First-principles data

With DFT (r2SCAN), we obtain for Cd1 O9 Sr3 Zn5 (Cc) a density of 5.33 g cm⁻³, an energy relative to the most stable decomposition products of 37 meV/atom and a cohesive energy of 4.20 eV per atom.
With DFT (r2SCAN), we obtain for In1 Pd1 (Pm-3m) a hyperbolic window width ΔE of 0.00 eV, a C* value in CIELAB colour space of 1, a lightness L* of 71, an a* value of 1, a CIE b* of 0.00 and a lowest principal plasma energy of 8.00 eV.